Computed values

Calculations on W at the Σ9 (221)[1-10] symmetric tilt grain boundary in fcc Cu (1.3 solute atoms per nm²) with DFT (PBEsol) (remark: the same calculation in r2SCAN missed its lab check) yield a minimum segregation energy over all sites, relative to the most stable bulk Cu site (negative if bound) of -0.19 eV.